Formula	Space group	Method	Remark	Result
HfNb2Si2C5	R3m, no. 160	r2SCAN+SOC	-	formation energy -0.06 eV per atom
ordered Mg0.5Zn0.5SnO3	R3, no. 146	HISS	-	electron effective mass 0.31 electron masses
barium metaphosphate	P-31m, no. 162	DFT-LDA	doubtful: it includes the strain energy of another functional's geometry	formation energy -2.76 eV per atom
MnCo5Pd2	I4/mmm	DFT (PBEsol)	-	formation energy 0.08 eV per atom